Calculated properties

binary-encounter-Bethe (BEB) theory on G0W0 levels//ωB97X-D3(BJ) run on gaseous RhHCl2, name: dichlorohydridorhodium (remark: not checked against measurements; a ground state's spin is unsure) finished: electron-impact total ionization cross section (TICS) at 100 eV = 12.4 Å², electron-impact total ionization cross section (TICS) at 200 eV = 9.90 Å², electron-impact total ionization cross section (TICS) at 500 eV = 5.84 Å², electron-impact total ionization cross section (TICS) at 1000 eV = 3.55 Å²
binary-encounter-Bethe (BEB) theory on G0W0 levels//ωB97X-D3(BJ) run on gaseous GeF4(NMe3), name: tetrafluoro(trimethylamine)germanium (remark: not checked against measurements) finished: electron-impact total ionization cross section (TICS) at 100 eV = 17.5 Å², electron-impact total ionization cross section (TICS) at 200 eV = 15.1 Å², electron-impact total ionization cross section (TICS) at 500 eV = 9.45 Å², electron-impact total ionization cross section (TICS) at 1000 eV = 5.89 Å²
binary-encounter-Bethe (BEB) theory on G0W0 levels//ωB97X-D3(BJ) run on gaseous ScCl2(OMe), name: dichloro(methoxo)scandium (remark: not checked against measurements) finished: electron-impact total ionization cross section (TICS) at 100 eV = 14.7 Å², electron-impact total ionization cross section (TICS) at 200 eV = 11.7 Å², electron-impact total ionization cross section (TICS) at 500 eV = 6.86 Å², electron-impact total ionization cross section (TICS) at 1000 eV = 4.16 Å²